C [Fd-3m], B on C's site next to B on C's site, charge -1, spin 1/2, about D3d symmetry, nucleus: C with 4 C at 1.53 to 1.55 Å, 2.44 Å from the atom with the most spin, mean of 6 alike by HSE06 hybrid DFT => isotropic ¹³C hyperfine coupling constant 18.8 MHz, ¹³C anisotropic hyperfine parameter b (A∥ = a + 2b) 3.86 MHz, Voronoi spin population of the atom 0.028 electrons, s contribution to the site's PAW-sphere spin magnetisation 0.003 electrons, integrated p spin density inside the atomic PAW sphere 0.019 electrons